Calculated properties

compound & space group & system & method & remark & result \\
\hline
wurtzite CdSe & No. 186 & cadmium-site erbium & r2SCAN+rVV10 & - & Q_Bader(Er), q = +1 1.88 e \\
cubic magnesium zinc selenide (MgZn7Se8) & No. 216 & zinc-site erbium, chemically ordered alloy, 4b site, 4 Se neighbors, mean bond length 2.47 Å & DFT (r2SCAN) & - & Q_Bader(Er), q = +1 1.87 e \\
monoclinic Al7BN8 & No. 8 & boron-site erbium, ordered phase of the alloy & DFT (r2SCAN) & this charge state isn't settled; may be far off, from a poor partition & Q_Bader(Er), q = -2 1.90 e \\
tetragonal indium aluminum phosphide (InAlP2) & No. 115 & indium-site erbium & DFT (r2SCAN) & - & Q_Bader(Er), q = 0 1.77 e \\